[a mean-field microkinetic model on optB88-vdW//rev-vdW-DF2 (worse than guessing on published processes)] thermal ALD of IrSi on Si-terminated IrSi(011) (axes b < a < c) from Ir(acac)(CO)2, then Si2H6, doses: 10 Pa for 2 s then 100 Pa for 10 s, with 5 s purges, acac: acetylacetonate (remark: this model missed its lab check; growth from the precursor alone may be false; the precursor already loosens a ligand as it lands; the model has no sink for the precursor's carbon, so any that stays limits growth; saturation is unsure, as dense layers rebuild the surface; self-limited growth, off the film's composition, with solid SiO2 favoured): net GPC (Ir, 300 °C) = 5.8 atoms/nm², net GPC (Si, 300 °C) = 9.6 atoms/nm²
[a mean-field microkinetic model on r²SCAN+rVV10//rev-vdW-DF2 (worse than guessing on published processes)] Ir deposition on the (111) face of Ir via thermal ALD half-cycles of Ir(acac)3 and H₂, doses: 10 Pa for 2 s then 100 Pa for 10 s, with 5 s purges, acac: acetylacetonate (remark: this model missed its lab check; the model has no sink for the precursor's carbon, so any that stays limits growth; no growth of Ir; that may be false, as this functional puts deposition too far uphill): net GPC (Ir, 100 °C) = 0.00 atoms/nm², net GPC (Ir, 200 °C) = 0.023 atoms/nm²